| Formula | Symmetry | Case | Method | Remark | Result |
|---|---|---|---|---|---|
| amorphous InGaZnO4 with a low mass density of 5.53 g cm⁻³ | - | O atom (of a hydroxyl; neighbours Ga at 1.90 Å (which has 4 O), Ga at 1.97 Å (6 O); H at 1.021 Å; 1.02 Å from the defect) at interstitial H (charge -1; as a hydroxyl; nearest metals Ga at 2.4 Å, Ga at 2.5 Å, Zn at 2.5 Å, Zn at 2.7 Å and In at 2.9 Å) | r²SCAN ΔSCF | a learned potential made the glass; metals trap two of the electrons, and in HSE06 such forms are almost never as stable as charge +1; includes a lasting rearrangement of the glass; without the cell's charged background, about 0.2 eV higher per unit of positive charge | O 1s binding energy relative to the average for oxygen in the defect-free film 0.95 eV |
| Ga2O3 in the amorphous phase | - | Ga atom (neighbours O at 1.82, 1.83, 1.86 and 1.89 Å; nearest metal Ga at 2.96 Å; 2.49 Å from the defect) at interstitial H (charge 0; as H on metal; nearest metals Ga at 1.8 Å, Ga at 2.5 Å, Ga at 2.5 Å, Ga at 2.8 Å and Ga at 3.0 Å) | LAK on r²SCAN geometries | a learned potential made the glass; this form is never the stable one in HSE06 | s-orbital spin population in the atom's PAW sphere -0.004 electrons; p component of the local spin magnetization in the PAW sphere -0.007 electrons; l = 2 spin population in the atom's PAW augmentation sphere 0.000 electrons |
| monoclinic HfO2 | P21/c | defect pair of a Mg dopant on a Hf site and an O vacancy defect, charge -1, spin 1/2, on the O site with 3 Hf at a mean 2.08 Å, about C1 symmetry, nucleus: O with 2 Hf at 1.99 to 2.01 Å and 1 Mg at 2.11 Å, 3.63 Å from the atom with the most spin | r²SCAN on HSE06 geometries | in a test radical the isotropic part was over 25% off the all-electron value | ¹⁷O Fermi contact term -13.9 MHz; oxygen-17 anisotropic hyperfine constant b, defined by A∥ = a + 2b -2.48 MHz |
| aqueous [Mn(NH3)6]³⁺ | - | octahedral, quintet | B3LYP-D4/C-PCM with 12 explicit outer waters | - | mean manganese–ammonia bond length 2.131 Å; no. of H-bonds donated to outer H₂O 8; count of accepted hydrogen bonds from outer-sphere water 0.00 |
| α-quartz SiO2 | P3221 | Ga on Si's site, charge 0, spin 1/2, about C1 symmetry, nucleus: Si with 4 O at 1.60 to 1.62 Å, 4.06 Å from the atom with the most spin | HSE | HSE06, which gave the structure, may spread the hole too far | local spin population from Voronoi analysis 0.000 electrons; d contribution to the site's PAW-sphere spin magnetisation 0.001 electrons |
| cubic IrAl | Pm-3m | suspended 1.56 nm diameter [111]-oriented nanowire, 74 atoms per unit cell, composition Al37Ir37 | r²SCAN | - | mean relative bond-length change Δd/d_0 on relaxing the ideal bulk-truncated structure -0.7 %; maximum transverse internuclear separation d_max in the wire 14.4 Å |
| cubic Cu | Fm-3m | substitutional Al-Si pair (both on Cu sites), supercell, N_sites = 108 | r²SCAN | this method missed its lab check on indium's pairs in Cu and Ag; may not be converged with the k-mesh | E_bind for the most energetically favourable geometry found (positive if bound) -0.002 eV |
| MoO2(OH)-OMoO2OH + 2 HF reaction (aqueous, Mo-O cleavage, MoO3 cluster model) | - | +3 explicit H2O, 1 M etchant in already associated form, alternative to the lowest route found, entering ligand binds the metal first | LC-ωPBE-D3(BJ)/SMD//B3LYP-D4 | this method missed its lab check; the metal has fewer neighbors than in many solids, so may react far more easily than its film; the metal may hold too few waters; ωB97M-V's barriers on metals are below measured ones; forms with a further bridge, which can be much lower, were left out | Gibbs free energy of activation ΔG‡ at 25 °C for the greatest climb from the reactants or any previously reached minimum 36.9 kJ/mol |
| monoclinic (P21/c) Hf0.5Zr0.5O2 with Gd on 6.25% of the cation sites, Ce on 3.12% of the cation sites and compensating vacancies on 1.56% of the O sites | - | stress-free, one quasi-random Zr15Hf14Gd2CeO63 cell | r²SCAN+rVV10 | not checked against measurements | shortest cell edge in the pseudocubic setting 5.166 Å; b_pc (a_pc ≤ b_pc ≤ c_pc) 5.225 Å; longest pseudocubic lattice constant 5.323 Å |
| cubic Li2PdAl | F-43m | - | LAK | not checked against measurements | S_F, summed over both spins 37.3 Å⁻²; Fermi velocity averaged over the Fermi surface 9.90 ×10⁵ m/s; DOS at E_F 0.344 states/(eV atom) |
| gaseous Rh(OH)2⁻ | - | triplet, anion of: dihydroxorhodium | ωB97X-D3(BJ) | - | net atomic charge of rhodium in the Hirshfeld scheme -0.11 e; Hirshfeld charge on each OH ligand -0.44 e; spin population (Hirshfeld) of the rhodium atom 1.75; Hirshfeld spin per OH ligand 0.13 |
| polar orthorhombic (Pca21) Hf0.5Zr0.5O2 with Be on 3.12% of the cation sites and compensating vacancies on 1.56% of the O sites | - | (111) film at -2% biaxial strain, one quasi-random Zr16Hf15BeO63 cell, single domain, axis 1 the long one and 3 along the polarization as counted from fluorite | r²SCAN+rVV10 | not checked against measurements | e33 -1.78 C/m²; e31 -1.26 C/m²; e32 -1.72 C/m²; e15 -0.20 C/m²; e24 0.68 C/m² |
| polar orthorhombic (Pca21) HfO2 with Ce on 6.25% of the cation sites | - | film constrained in plane to the (111) net of the polar phase, biaxially strained by 0%, own lowest-energy orientation, alloy modeled by one Hf30Ce2O64 SQS | r²SCAN+rVV10 | not checked against measurements | energy referenced to the polar Pca21 film 0.0 meV per formula unit |
| reactant complex of the gas-phase ligand exchange Ni(CH2CHCH2)Cp + AlCl3 → Ni(CH2CHCH2)Cl + AlCpCl2 | - | multiplicity = 1 | r²SCAN-D4//ωB97X-D3(BJ) | not checked against measurements; spin-contaminated | enthalpy relative to the separated reactants at 298 K -78.6 kJ/mol |
| butanal adsorbed on W(110), with half a layer of O in threefold hollows (2×1) | - | coverage 0.88 × 10¹⁴ cm⁻², molecular state | vdW-DF2 | not checked against measurements | E_ad (negative values indicate attraction to the surface) -1.01 eV |
| isolated system of one neutral rubidium atom and one neutral strontium atom | - | lowest state found, impact parameter b = 0, vs. E_cm | scalar-relativistic LDA | not checked against measurements | r_min at 1 eV 2.943 Å; r_min at 3 eV 2.359 Å; r_min at 10 eV 1.900 Å; r_min at 30 eV 1.547 Å; r_min at 100 eV 1.191 Å; r_min at 300 eV 0.895 Å |
| Al2Ti | Cmmm | Al on Ti's site paired with one Ti vacancy, with the a axis shorter than b | r²SCAN + transition-state theory with r²SCAN vibrations | this method missed its lab check on diffusion in compounds; may not be converged with the cell's size; uses lower magnetic states in which it wasn't relaxed | log10(D_defect,b / cm² s⁻¹) at 300 °C -23.9 |
| an isolated pair of neutral N and Se atoms | - | lowest electronic state found, head-on collision, by centre-of-mass energy | scalar-relativistic Hartree-Fock | not checked against measurements | r_min at 1 eV 1.450 Å; r_min at 3 eV 1.359 Å; r_min at 10 eV 1.211 Å; r_min at 30 eV 1.041 Å; r_min at 100 eV 0.821 Å; r_min at 300 eV 0.594 Å |
| cubic AlP | F-43m | Bi_P at the ISF on the (111) plane, in the q = 0 charge state | PBEsol on rescaled r²SCAN geometries (VASP) | not checked against measurements | ΔE_seg (site adjacent to the fault plane, nearest position, negative = segregation favored) -0.028 eV |
| t-Hf0.5Zr0.5O2:Mg (P42/nmc) with 3.12% Mg on the cation sublattice and 1.56% charge-compensating V_O on the O sublattice | - | film constrained in plane to the (111) net of the polar phase, biaxially strained by -3%, own lowest-energy orientation, alloy modeled by one Zr16Hf15MgO63 SQS | GGA-PBEsol | the same calculation in r2SCAN+rVV10 missed its lab check; the tetragonal cell is distorted, and is tetragonal only on average | energy referenced to the polar Pca21 film -26.2 meV per formula unit |
| thermal ALD of Ir on Ir(111) using CpIr(C2H4)2 and CH3CH(CH3)OH | - | doses: 10 Pa for 2 s then 100 Pa for 10 s, with 5 s purges | a mean-field microkinetic model on r²SCAN+rVV10//rev-vdW-DF2 (worse than guessing on published processes) | this model missed its lab check; the model has no sink for the precursor's carbon, so any that stays limits growth; no growth of Ir, with solid C favoured; that may be false, as this functional puts deposition too far uphill | net growth per cycle (GPC) of Ir at 100 °C 0.00 atoms/nm²; net growth per cycle (GPC) of Ir at 200 °C 0.00 atoms/nm²; net growth per cycle (GPC) of Ir at 300 °C 0.00 atoms/nm²; net growth per cycle (GPC) of Ir at 400 °C 0.00 atoms/nm² |
| an N vacancy near the interface of Si3N4 on Si(001) | - | 0.2 Å into the amorphous Si3N4 from interface 2, at a site bonded to 3 Si | HISS | one site in one model; a metastable level in HSE06; the same calculation in HSE06 missed its lab check | ε(+3/+2) − E_VBM, Si 0.13 eV |
| gaseous SbCl2(OMe) | - | name: dichloro(methoxo)antimony | PBE0-D3(BJ)//ωB97X-D3(BJ) | not checked against measurements | vertical ionization potential 10.36 eV; IE_ad 9.69 eV; adiabatic electron affinity EA_ad 1.48 eV; anion vertical detachment energy 3.20 eV |
| wurtzite Al0.75Sc0.25N doped with 16.7% Ga on the cation sites | - | (0001) layer under equibiaxial strain of 0%, one Al28Sc12Ga8N48 special quasi-random cell, domain-wall-free polarity inversion through the h-BN-like layered structure | r²SCAN+rVV10 | - | transition-state cell volume normalized per cation site 20.57 Å³; c/a (TS) 1.413; calculated energy band gap (at the transition state) 2.22 eV |
| amorphous In-Ga-Zn-O (In:Ga:Zn = 1:3:6) | - | Zn atom (bonded to 4 O; 3.46 Å from the defect) at an O vacancy holding two H (charge 0; as two H on metals; the missing O was bonded to 1 In, 1 Ga and 1 Zn; nearest metals Ga at 2.2 Å, Zn at 2.2 Å, In at 2.3 Å, Zn at 3.3 Å and Zn at 3.5 Å) | LAK on r²SCAN geometries | such values missed their lab check; a learned potential made the glass | nuclear quadrupole coupling constant C_Q of ⁶⁷Zn -18.7 MHz |
| one Co atom on free-standing graphene with a six-atom hole (one ring) | - | - | rev-vdW-DF2 on r²SCAN+rVV10 geometries | the same calculation in r2SCAN+rVV10 missed its lab check | depth of the deepest binding site below the free-atom energy (positive if bound) 6.72 eV; relative energy of the deepest site (zero: adatom on pristine sheet) -5.94 eV |
| polar orthorhombic (Pca21) Hf0.5Zr0.5O2 with La on 6.25% of the cation sites and Ta on 6.25% of the cation sites | - | stress-free, one quasi-random Hf14Zr14La2Ta2O64 cell, uniform polarization reversal with oxygen crossing the cation planes, through Pbcm | r²SCAN+rVV10 | not checked against measurements | activation barrier for ferroelectric switching 134.0 meV per formula unit; energy difference between the reversed and initial states at fixed dopant positions 0.7 meV per formula unit; spontaneous polarization P_s (half the switched charge along c) 67.8 μC cm⁻² |
| cubic NiAl | Pm-3m | freestanding 1.21-nm-thick (110)-oriented thin film, 6-atomic-layer slab, ordered O adsorption on the top side at 8.6 × 10¹⁴ atoms/cm², conduction along [001] at 300 K, site-projected within atomic spheres | r²SCAN | - | ballistic conductance projected onto the O adsorbate, normalized to the total 1.6 %; proportion of the total ballistic conductance G_bal on the Al and Ni atoms of plane 1 from the top 13.0 %; proportion of the total ballistic conductance G_bal on the Al and Ni atoms of plane 2 from the top 12.8 %; proportion of the total ballistic conductance G_bal on the Al and Ni atoms of plane 3 from the top 16.5 %; proportion of the total ballistic conductance G_bal on the Al and Ni atoms of plane 4 from the top 18.3 %; proportion of the total ballistic conductance G_bal on the Al and Ni atoms of plane 5 from the top 17.8 % |
| Ru(0001) whose terrace holds 6.0 Cl atoms per nm² | - | etch step *RuCl + *Cl → RuCl2(g) (the Ru is an adatom, and takes Cl from the terrace), simulation cell with a 1.01 nm² cross-section parallel to the surface | rev-vdW-DF2//r²SCAN+rVV10 | not checked against measurements; its electronic state is in doubt | ΔE to the adsorbed final state, prior to desorption 0.09 eV; reaction energy to the adsorbed product in its most stable configuration found -0.45 eV |
| gas-phase DEA channel CH2CHO + e⁻ → HCO + CH2⁻ | - | parent molecule: vinoxy radical | PBE0-D3(BJ)//ωB97X-D3(BJ) | not checked against measurements | thermodynamic threshold energy at 0 K 3.75 eV |
| monoclinic VP2 | C2/m | - | r²SCAN+rVV10//rev-vdW-DF2 | not checked against measurements | ΔG_f(200 °C) in the harmonic approximation, relative to solid V and black P -0.650 eV/atom; ΔG_f(300 °C) in the harmonic approximation, relative to solid V and black P -0.642 eV/atom; ΔG_f(400 °C) in the harmonic approximation, relative to solid V and black P -0.634 eV/atom |
| substitutional Hf at the Ni site 1.7 Å below the Ni/Si-terminated NiSi(111) surface | - | b < a < c setting, Hf relaxes off-site | r²SCAN+rVV10 on rescaled rev-vdW-DF2 geometries | the same calculation in rev-vdW-DF2 missed its lab check on pure metals; a host atom moved far off its site; reference state: metastable, as a structure with a displaced host atom lies lower | E_seg (vs. equivalent site 4.0 Å deep, negative when this site is preferred) -1.27 eV |